Calculated properties

Formula & Symmetry & Case & Theory & Median mean free path Λ of thermal energy carriers [nm] & Median velocity of the phonons responsible for heat conduction [km s⁻¹] & κ-weighted median phonon relaxation time [ps] \\
\hline
monoclinic SrCaTi$_2$Ge$_2$O$_{10}$ & P2$_1$, monoclinic & at a temperature of 600 K & r2SCAN & 5.3 & 3.1 & 1.7 \\
tetragonal BaHo$_2$PdO$_5$ & P4/mbm, tetragonal & at a temperature of 300 K & r2SCAN & 10 & 2.5 & 4.4 \\
Zr3NiO & Cmcm & at 300 K & r2SCAN & 39 & 2.9 & 11 \\
hexagonal LiBaP & P6$_3$/mmc, hexagonal & at a temperature of 300 K & r2SCAN+rVV10 & 54 & 2.5 & 19 \\
BaCaTe2 & R-3m & at 600 K & r2SCAN+rVV10 & 13 & 1.7 & 6.8 \\
1T-PtS$_2$ & P$\bar{3}$m1, trigonal & at a temperature of 300 K & r2SCAN+rVV10 & 190 & 3.1 & 43 \\
cubic KSbO$_3$ & Fd$\bar{3}$m, cubic & at a temperature of 300 K & r2SCAN & 8.6 & 2.7 & 2.8 \\
Lu2NiMnO6 & P21/c & at 300 K & r2SCAN+U & 66 & 2.9 & 19 \\
OsPS & P21/c & at 300 K & r2SCAN & 190 & 3.6 & 48 \\
orthorhombic HgBeS$_2$ & Pna2$_1$, orthorhombic & at a temperature of 600 K & r2SCAN & 13 & 1.9 & 7.6 \\
trigonal Mg$_2$Ga$_2$SeS$_4$ & P$\bar{3}$m1, trigonal & at a temperature of 600 K & r2SCAN+rVV10 & 20 & 2.6 & 6.9 \\
SrLa2O4 & Fd-3m & at 300 K & r2SCAN & 98 & 2.5 & 37 \\
MgMn3NiO8 & R-3m & at 600 K & r2SCAN+U & 24 & 4.2 & 4.8 \\
hexagonal SrIn$_2$P$_2$ & P6$_3$/mmc, hexagonal & at a temperature of 300 K & r2SCAN+rVV10 & 68 & 2.4 & 34 \\
rhombohedral Zn$_3$In$_2$Se$_6$ & R3, rhombohedral & at a temperature of 300 K & r2SCAN+rVV10 & 110 & 1.8 & 46 \\
rhombohedral CeCr(BO$_3$)$_2$ & R$\bar{3}$, rhombohedral & at a temperature of 300 K & r2SCAN+U & 36 & 3.4 & 11 \\
tetragonal Si$_3$C & P$\bar{4}$m2, tetragonal & at a temperature of 600 K & r2SCAN & 62 & 5.1 & 12 \\
cubic Y$_3$Bi$_5$O$_{12}$ & I$\bar{4}$3m, cubic & at a temperature of 300 K & r2SCAN & 27 & 2.1 & 9.2 \\
tetragonal Zr$_4$O$_5$N$_2$ & I4cm, tetragonal & at a temperature of 600 K & r2SCAN & 35 & 4.4 & 5.2 \\
rhombohedral K$_4$CdCl$_6$ & R$\bar{3}$c, rhombohedral & at a temperature of 300 K & r2SCAN+rVV10 & 7.6 & 1.9 & 3.3 \\
Bi12FeO20 & I222 & at 300 K & r2SCAN+U & 8.4 & 1.5 & 4.6 \\
trigonal ZrRuI$_6$ & P31m, trigonal & at a temperature of 300 K & r2SCAN+rVV10 & 23 & 1.5 & 13 \\
α-Zr$_2$N$_2$S & - & at a temperature of 600 K & r2SCAN & 12 & 3.3 & 4.0 \\
ZnInGaO4 & R3m & at 600 K & r2SCAN & 50 & 3.1 & 16 \\